DFT results

PbGe₈Si₃ in P3m1, at a pressure of 4 GPa
functional: vdW-DF2
mean atomic volume: 24.7 Å^3/atom

SrLa₂ZrO₆ in R3̄
functional: DFT (PBEsol)
static dielectric constant ε0: 25.2

MgCoGe in P4/nmm, +1.5% biaxial strain in the (001) plane
functional: optPBE-vdW
mean atomic volume: 15.9 Å^3/atom

HfGeO₄ (hafnium germanate) in I4₁/amd
functional: r2SCAN meta-GGA
crystallographic density Dx: 7.570 g/cc
⟨dNN⟩: 1.804 Å
unit-cell edge length a: 6.647 Å
c: 6.258 Å
average distance from Ge to its 4 nearest neighbors: 1.745 Å

CaRh₂GaGe in I4mm
functional: PET-OMat-S (machine-learned potential)
remark: without LO-TO splitting
highest Γ-point phonon frequency: 256 cm⁻¹

PbZn₃Te₂Se₂ in Cmm2
functional: PET-OMat-S (machine-learned potential)
mean atomic volume: 29.2 Å^3/atom

HfZrSn₂O₈ in C2
functional: HSE06 hybrid DFT
remark: doubtful: it includes the strain energy of another functional's geometry
energy of mixing ΔE_mix (reference states: ZrSnO₄ and HfSnO₄, both in space group C2/c): 0.324 meV per atom

MgSnBr₆ in R3̄, (0001)-plane biaxial strain: +3%
functional: DFT (PBEsol)
calculated energy gap: 1.13 eV

3R-cuprous aluminate, under uniaxial strain of +1% in the [0001] direction
functional: HSE06 hybrid DFT
calculated energy gap: 3.39 eV

Ca₂In₂S₅ in P3̄m1, (0001)-plane biaxial strain: -1.6%
functional: HSE06+D3
calculated energy gap: 1.86 eV

ZrTiCo₂Si₂ in Imma
functional: OFR2
density of states N(E) averaged over approximately EF ± 0.4 eV: 0.692 states/eV per atom
energy of mixing ΔE_mix (reference states: ZrCoSi and TiCoSi, both in space group P4/nmm): 23.40 meV per atom

HfPtPdAu in I-4m2
functional: HSE06 hybrid DFT
Debye temperature from elastic constants: 292.6 K

Ni₆BSn₂ in Fm3̄m
functional: HSE12
density of states N(E) averaged over approximately EF ± 0.2 eV: 0.331 states/eV per atom

Rh₃PtAl₄ in Pmmm, at a pressure of 3 GPa
functional: r2SCAN+D3(BJ)+SOC
mean atomic volume: 13.1 Å^3/atom

Mg₃ZnO₄ in Pm3̄m, at a pressure of 15 GPa
functional: HSE06 hybrid DFT
calculated smallest direct gap: 6.018 eV

MgCdHg2S4 in Pm
functional: AM05
remark: doubtful: it includes the strain energy of another functional's geometry
enthalpy of formation: -0.54 eV atom⁻¹

V2GaC in R3m
functional: HSE06 hybrid DFT
enthalpy of formation: -0.63 eV atom⁻¹

Sc₃ZnIn₃Si₂ in P6̄2m
functional: DFT-LDA
density of states N(E) averaged over approximately EF ± 0.2 eV: 0.595 states/eV per atom

Ag3SbO4 in P-43n
functional: HSE06 hybrid DFT
remark: doubtful
calculated smallest direct gap: 0.825 eV

Mg₂Ir₃Sb in P3̄m1
functional: PET-MAD-S 1.6 (machine-learned potential)
Voigt–Reuss–Hill shear modulus: 84.04 GPa
VRH Young's modulus: 213.7 GPa
elastic stiffness c11: 278.7 GPa
elastic stiffness c12: 98.90 GPa
elastic stiffness c13: 85.99 GPa
elastic stiffness c33: 302.4 GPa

ScMg2Sb in P4/mmm
functional: DFT (PBEsol)
K0: 57 GPa

Ga₂In₅P₇ in Imm2
functional: HSE06 hybrid DFT
calculated energy gap: 1.59 eV

CdHe₂SnF₆ in Fm3̄m
functional: SevenNet-l3i5 (machine-learned potential)
enthalpy of formation: -1.91 eV atom⁻¹

FeSb₂ (iron diantimonide) in I4/mcm, cell parameters taken from FeBi₂
functional: DFT (PBEsol)
⟨dNN⟩: 2.892 Å
average nearest-neighbor distance at the 15-coordinate Sb site: 3.362 Å